Calculated properties

- Sc6Sn2C (Fm-3m), lattice parameters set to Sc6Sn2O values: DFT (PBEsol) DOS within ~0.2 eV of E_F 0.987 states/eV per atom
- B2 ScZn: PET-OMAD-S (machine-learned potential) isotropic aggregate V_P 5.046 km s⁻¹, transverse sound velocity v_t of the polycrystalline aggregate 2.843 km s⁻¹, θ_D from elastic constants 359.5 K
- Mg2ZnO3 (Immm): DFT-LDA computed minimum direct band gap 1.785 eV
- MoPt2-type VPt2 (Immm), biaxial ε_∥ = -1%, (001) plane: HSE06 hybrid DFT (remark: without LO-TO splitting) highest-frequency Γ mode without LO–TO splitting 250 cm-1
- rocksalt InAs, biaxial ε_∥ = -1%, (001) plane: r2SCAN+SOC DOS within ~0.2 eV of E_F 0.527 states/eV per atom, Fermi velocity averaged over the Fermi surface 7.774 10⁵ m/s, E_strained − E_unstrained 2.579 meV/atom, ⟨σ_∥⟩ (tension positive) -1.886 GPa
- SnGeSb2Se5 (R3m): r2SCAN+rVV10 (remark: without LO-TO splitting) highest-frequency Γ mode without LO–TO splitting 210 cm-1
- HfZr4Cu (P4/mmm), lattice parameters set to HfZr4Ag values: DFT (PBEsol) computed electronic band gap 0.00 eV
- Pd3In (Pm-3m): DFT-LDA (remark: without LO-TO splitting) highest-frequency Γ mode without LO–TO splitting 212 cm-1
- RbTl2TaO4 (Cm): HSE06 hybrid DFT frequency of the lowest Γ-point optical mode (negative values denote imaginary frequencies) 12.50 cm-1
- ZrW2MoSi8 (Pmmm): DFT (PBEsol) computed electronic band gap 0.00 eV
- B2Al4AsSb5 (P3m1), +4.5% shear deformation between [0001] and [1-100]: PET-OMAD-S (machine-learned potential) E_strained − E_unstrained 3.987 meV/atom, τ 1.199 GPa
- YZrO2 (P4/mmm): HSE06 hybrid DFT computed electronic band gap 0.00 eV
- InGa4P3As2 (Imm2): r2SCAN meta-GGA E_form -0.46 eV/atom
- SrAlGa4 (P6/mmm): AM05 E_form -0.28 eV/atom
- Mg2BeP2 (P3m1): r2SCAN meta-GGA ρ_calc 2.237 g/cm^3, mean nearest-neighbour distance 2.387 Å, cell length a 3.814 Å, lattice constant c 7.043 Å
- NiPdZn2As2 (P-4m2): r2SCAN meta-GGA E_form -0.29 eV/atom
- Zr3S2Se4 (P-3m1): r2SCAN+D3(BJ) (remark: without LO-TO splitting) highest-frequency Γ mode without LO–TO splitting 329 cm-1
- TaZn6Al (P4/mmm): DFT (PBEsol) elastic constant C33 156.0 GPa, elastic constant C44 64.76 GPa, Poisson's ratio (Voigt–Reuss–Hill average) 0.279, isotropic aggregate V_P 4.707 km s⁻¹, transverse sound velocity v_t of the polycrystalline aggregate 2.606 km s⁻¹, θ_D from elastic constants 354.3 K
- rhombohedral Bi: DFT (PBEsol) (remark: without LO-TO splitting) highest-frequency Γ mode without LO–TO splitting 97 cm-1 [experiment: highest zone-centre phonon = 90 cm⁻¹ (rhombohedral, single crystal, 300 K, Raman scattering)]
- TaTiMo2 (C2/m): EAM (force field) frequency of the lowest Γ-point optical mode (negative values denote imaginary frequencies) 92.53 cm-1
- Sn2Ge3S2Se3 (R3m), at 1 GPa: DFT (PBEsol) mean atomic volume 22.1 A^3/atom
- CsMgAuTe2 (Cmme): PET-OMat-S (machine-learned potential) bulk modulus B_0 14 GPa
- CaMg5P4 (P-3m1), +0.8% biaxial strain in the (0001) plane: DFT (PBEsol) (remark: without LO-TO splitting) highest-frequency Γ mode without LO–TO splitting 342 cm-1
- Sn3TeSe5 (R3), +0.75% biaxial strain in the (0001) plane: DD-r2SCANH computed electronic band gap 0.93 eV